Formula  Case  Theory  Remark  Result
Cl abstraction from adsorbed SiCl₃OC(CH₃)(CHC(CH₃)(O)) to give adsorbed SiCl₂OC(CH₃)(CHC(CH₃)(O)) and adsorbed Cl on the Sc/Si-terminated ScSi(010) surface (axes c < a < b)  -  r2SCAN+rVV10//rev-vdW-DF2  not checked against measurements; a lower, chelated state may have been missed  reaction energy (each species adsorbed separately) -2.34 eV
reaction SiBr* + H* → HBr* + Si* on Si-terminated ZrSi2(021) (axes c < a < b)  -  r2SCAN+rVV10//rev-vdW-DF2  not checked against measurements  reaction energy (each species adsorbed separately) 1.75 eV
a-GeSe  reaction Ge-Se + HCl → Ge-Cl + H-Se of one molecule with one Ge-Se bond, attack on Ge bonded to 4 Se, cleaving one typical 2.4 Å bond to Se that bridges 2 Ge at 98°  r2SCAN+rVV10  this method missed its lab check on reaction energies; a learned potential made the glass  reaction energy (from the free gas and the empty glass, negative if favourable) 0.81 eV
surface reaction Ta(CH₃O)₄(NH)(ads) → Ta(CH₃OH)(CH₃O)₃N(ads) on N-terminated ε-TaN(101̄1)  -  RPBE//rev-vdW-DF2  this method puts whole depositions too far uphill  reaction energy (each species adsorbed separately) 0.15 eV
clean m-ZrO₂ (001) surface  etch step *ZrBr2 + HBr(g) → *ZrBr2-Br + H (on 1 O), where Br is shared with Zr (HBr splitting its H-Br bond; once the site has reacted with 2 HBr), 1.07 nm² supercell  RPBE//r2SCAN+rVV10  not checked against measurements; other bonds change too; the product isn't quite the equation's; the surface is metastable, as it has a lower form  reaction energy (from the separated reactants to the product) 1.16 eV
a-SrTiO₃  reaction Sr-O + HF → Sr-F + H-O of one molecule with one Sr-O bond, single 2.66 Å bond chosen for low ETS, 7 O around the attacked Sr, 1 Ti and 3 Sr around the leaving O, whose other bonds make 81°, 107° and 136° with this one  rev-vdW-DF2 on r2SCAN+rVV10 geometries  the same calculation in r2SCAN+rVV10 missed its lab check on reaction energies; a learned potential made the glass; other bonds change too; the search is unsure in glasses with a metal; the molecule falls apart with no barrier; the attacked bond doesn't fully break  reaction energy (from the free gas and the empty glass, negative if favourable) -1.34 eV
elementary step cyclo[C(CH₂CH₃)CH₂CH₂CH₂CH]_ads → cyclo[C(CH₂CH₃)CH₂CH₂CHCH]_ads + H_ads at the Al-terminated Ni₂Al₃(101̄1) surface  -  RPBE//rev-vdW-DF2  not checked against measurements  reaction energy (each species adsorbed separately) 0.05 eV
Pt(CH₂CHCH₂) + O → Pt(CH₂CCH₂) + OH reaction with all species adsorbed on Pt(111)  -  rev-vdW-DF2  this method puts whole depositions too far uphill  reaction energy (each species adsorbed separately) 0.30 eV
reaction Si3H8* → SiH3SiH2* + SiH3* on Si-terminated CoSi2(111) precovered with 2.7 Me-amd per nm²  1.49 nm² cell, Me-amd: N,N'-dimethylacetamidinate  optB88-vdW//rev-vdW-DF2  not checked against measurements; the layer rearranges into a higher form than its reference, and a lower one may exist; the layer has a lower arrangement that the search missed  reaction energy (each species adsorbed separately) -1.36 eV
cyclo[CH(O)CHCHCHCHCH]_ad → CHCHCHCHCHCHO_ad on the (100) surface of Rh  -  RPBE//rev-vdW-DF2  not checked against measurements  reaction energy (each species adsorbed separately) -0.41 eV
the reaction HCN* → CH* + N* on Al-terminated NiAl(100)  -  rev-vdW-DF2  not checked against measurements  reaction energy (each species adsorbed separately) -0.78 eV
CH₃C(O)CHC(CH₂)O(ads) → CH₃CCHC(CH₂)O(ads) + O(ads) on NiSi(010) (Ni/Si termination, b < a < c)  -  optB88-vdW//rev-vdW-DF2  not checked against measurements  reaction energy (each species adsorbed separately) -0.78 eV
otherwise H-passivated Ge(110) surface  reaction I* + H* → HI(g) (recombinative desorption) at two top atoms that face each other across a trough (Ge-I and Sn-H), surface cell area 1.36 nm²  HSE06-D3(BJ)//r2SCAN+rVV10  not checked against measurements  reaction energy (to the separated products) 2.52 eV
surface reaction NH₃* → NH₂* + H* over Ru(0001) at a Me-amd coverage of 3.1 per nm²  1.59 nm² cell, Me-amd: N,N'-dimethylacetamidinate  r2SCAN+rVV10//rev-vdW-DF2  not checked against measurements  reaction energy (each species adsorbed separately) -0.49 eV
dissociation of adsorbed cyclo[C(CH₃)CH₂CH₂CH₂CH] into cyclo[C(CH₃)CH₂CH₂CHCH]* and H* on Ir(100)  -  RPBE//rev-vdW-DF2  not checked against measurements  reaction energy (each species adsorbed separately) -0.32 eV
decomposition of chemisorbed or physisorbed Hf(NH)F to surface-bound HfNF and H on Hf/N-terminated HfN(100)  -  rev-vdW-DF2  this method puts whole depositions too far uphill  reaction energy (each species adsorbed separately) 0.46 eV
β-Si3N4(0001) with 6.0 NH2 and 6.0 NH per nm²  reaction N-WF3(NH2)2* + NH3 → N-WF2(NH2)3* + HF (co-reactant's ligand exchange; following N-H* + WF6 → N-WF5* + HF and then N-WF5* + NH3 → N-WF4(NH2)* + HF and then N-WF4(NH2)* + NH3 → N-WF3(NH2)2* + HF; the grafted W is bonded to one N of the surface; one surface proton has also moved), 1.50 nm² cell  r2SCAN+rVV10  not checked against measurements  reaction energy (from the separated reactants to the separated products) 1.31 eV; reaction energy (from the separated reactants to the separated products, at the best site found) 1.09 eV; reaction energy (from the separated reactants to the adsorbed products, before desorption) -0.10 eV; desorption energy of the gaseous product 1.40 eV
hydroxylated monoclinic HfO₂(1̄11) with 2.3×10¹⁴ cm⁻² terminal and 2.3×10¹⁴ cm⁻² bridging OH groups  reaction O-Hf(NEtMe)3* + O → O-HfO(NEtMe)2* + NEtMe (ligand's substitution by a radical; following O-H* + Hf(NEtMe)4 → O-Hf(NEtMe)3* + HNEtMe; the grafted Hf is bonded to two O of the surface), surface cell area 1.31 nm²  rev-vdW-DF2//r2SCAN+rVV10  not checked against measurements  reaction energy (from the separated reactants to the separated products) -2.79 eV; reaction energy (from the separated reactants to the separated products, at the best site found) -2.82 eV
Al(C₂H₅)F* → AlF* + C₂H₅* on D0₂₃ ZrAl₃(110) (Al-terminated)  -  rev-vdW-DF2  this method puts whole depositions too far uphill  reaction energy (each species adsorbed separately) 0.55 eV
surface step Si₂H₆* → SiH₃SiH₂* + H* on the Si-terminated (011) facet of MnP-structured RhSi (axis convention b < a < c) at 12.6 Si/nm² precoverage  1.58 nm² surface supercell  RPBE//rev-vdW-DF2  not checked against measurements; the search may have missed a lower arrangement of the layer  reaction energy (each species adsorbed separately) -0.78 eV
Ge(111) with one H bonded to every outermost Ge atom  etch step (*Ge)SiCl3 + H(g) → *Ge• + SiHCl3(g) (H• breaking the last Si-Ge back bond, from the Si side), surface unit cell of 1.25 nm²  HSE06-D3(BJ)//r2SCAN+rVV10 with a CCSD(T) cluster correction  not checked against measurements  reaction energy (from the separated reactants to the separated products) -0.87 eV; reaction energy (from the separated reactants to the adsorbed products, before desorption) -1.29 eV; desorption energy of the gaseous product 0.42 eV
densified amorphous SiO2  reaction Si-O + NH3 → Si-NH2 + H-O of one molecule with one Si-O bond, lowest found in a search over such bonds  PBE0-D3(BJ) on r2SCAN+rVV10 geometries  the same calculation in r2SCAN+rVV10 missed its lab check on reaction energies; the glass is a bond-switching model  reaction energy (from the free gas and the empty glass, negative if favourable) -0.38 eV
fluorine-passivated α-Al₂O₃(0001) with 15.3 fluorine atoms per nm²  ligand transfer F* + SiBr4 → Br* + SiFBr3, which hands Br to a top Al atom (originally bonded to 3 O and 3 F), surface unit cell of 1.37 nm²  r2SCAN+rVV10  not checked against measurements; a surface atom is also pulled from its site; the product has a lower form  reaction energy (from the separated reactants to the separated products) 2.34 eV; desorption energy of the gaseous product 0.41 eV
a-Ga₂O₃  reaction Ga-O + HBr → Ga-Br + H-O of one molecule with one Ga-O bond, mean value for 3 representative bonds  PBE0-D3(BJ) on r2SCAN+rVV10 geometries  the same calculation in r2SCAN+rVV10 missed its lab check on reaction energies; a learned potential made the glass; the search is unsure in glasses with a metal; many such bonds gave no path; at some sites the attacked bond doesn't fully break; at some sites it includes a lasting rearrangement of the glass  reaction energy (from the free gas and the empty glass, negative if favourable) 1.34 eV